DFT results

vdW-DF-C09 predicts that Sc2SiBr2 in C2/m has a density of electronic states g(E) within roughly 0.4 eV on either side of the Fermi level of 0.256 states/eV per atom. DFT (PBEsol) gives neutral C at an interstitial site in AgIn4 in I4/mmm (25-atom simulation cell) (remark: doubtful) a density of electronic states g(E) within roughly 0.4 eV on either side of the Fermi level of 0.381 states/eV per atom. r2SCAN meta-GGA gives As replacing Cu in chalcopyrite CuBS2 (sublattice concentration 1/10) a substitutional energy of 4.1 eV. DFT-LDA predicts that TaMoC2 in P2 has a density of electronic states g(E) within roughly 0.4 eV on either side of the Fermi level of 0.592 states/eV per atom. HSE06 hybrid DFT gives the (11-20) facet of YScPd4Sn2 in R-3m (6.9-Å-thick slab) a density of electronic states g(E) within roughly 0.2 eV on either side of the Fermi level of 0.347 states/eV per atom. PET-MAD-S 1.6 (machine-learned potential) predicts that the (100) facet of SrScPt2Zn in I-4m2 (4.2-Å-thick slab) has a surface energy σ of 1.1 J/m2. DFT (PBEsol) gives Pb5SnS3Se3 in P3m1 a calculated E_LUMO − E_HOMO of 0.083 eV. DFT (PBEsol) gives the (110) facet of ordered MgSe0.5Te0.5 in I-42d (13.1-Å-thick slab) a valence band maximum below the vacuum level of 6.0 eV. r2SCAN meta-GGA predicts that a neutral Sn monovacancy in CsSnF2Br in Cm (35-site supercell, all Δμ = 0 relative to the elemental phases) (remark: doubtful: it includes the strain energy of another functional's geometry) has a defect formation enthalpy ΔHf of 0.5 eV. AM05 predicts that the (010) facet of AgIn2Te3I in Cm (8.9-Å-thick slab) has a calculated direct gap Eg,dir of 0.755 eV. SevenNet-l3i5 (machine-learned potential) predicts that Ta5Ru6Pt in Immm has a volume per atom of 16 Å^3/atom. r2SCAN meta-GGA gives Au replacing Ti in ramsdellite-type titanium dioxide (sublattice concentration 1/8) a substitutional energy of 11.1 eV. HSE12 predicts that Na10Pd5S9O in P1 (widely separated impurity pair) (remark: doubtful: it includes the strain energy of another functional's geometry) has a defect pairing energy (negative when pairing is favourable) of -0.083 eV. vdW-DF2 predicts that Ga replacing Zn in Pd7Au3Zn2 in Fmmm (sublattice concentration 1/6) has a density of electronic states g(E) within roughly 0.4 eV on either side of the Fermi level of 0.666 states/eV per atom. r2SCAN meta-GGA predicts that Sb replacing Hg (site 2 of 2) in ordered Cd0.25Hg0.75Te in Pmn21 (sublattice concentration 1/12) has a calculated maximum gap around the Fermi energy of 0.323 eV and a calculated E_LUMO − E_HOMO of 0.000 eV. HSE06 hybrid DFT gives a neutral C monovacancy (site 2 of 5) in TiMo2Si2C5 in P3m1 (40-site supercell, all Δμ = 0 relative to the elemental phases) (remark: doubtful: it includes the strain energy of another functional's geometry) a defect formation enthalpy ΔHf of 0.7 eV. PBEsol+DMFT predicts that the (0001) facet of TaCo2Ni in R-3m (12.3-Å-thick slab) has a largest long-lived d-shell local moment in the paramagnetic state of 0.474 Bohr magnetons, a maximum instantaneous local moment of a d shell of 1.499 Bohr magnetons and a mass enhancement m*/m of 1.667. r²SCAN+D3(BJ)-ATM gives the (110) facet of Ti6N5 in C2/m (8.5-Å-thick slab) a surface energy σ of 3.0 J/m2. EAM (force field) gives the (100) facet of TiFe2Al5 in I4/mmm (7.8-Å-thick slab) a surface energy σ of 1.2 J/m2. BLYP predicts that BaIr2Ga5 in C2/m has a calculated E_gap of 0.0 eV. SG4 gives the (100) facet of Au4Ag3Sn2 in C2/m (13.1-Å-thick slab) an electron work function of 4.2 eV. DFT (PBEsol) predicts that In replacing Ni in barium nickelate (BaNiO3) in P63mc (sublattice concentration 1/6) has a lattice parameter a of 5.610 Å, a c-axis lattice parameter of 4.955 Å, a mean distance between the dopant and its 6 nearest neighbours of 2.160 Å and a volumetric strain based on volume per atom of 4.237 %. HISS+SOC gives the (11-20) facet of CsAcS2 in R3m (8.8-Å-thick slab) an electron affinity χ of 1.4 eV. Experiment gives Pb0.5Sr0.5TiO3 (alloy) an optical gap of 3.55 eV (film). r2SCAN meta-GGA gives SrPbTi2O6 in C2/m a calculated maximum gap around the Fermi energy of 3.002 eV and a calculated E_LUMO − E_HOMO of 3.002 eV.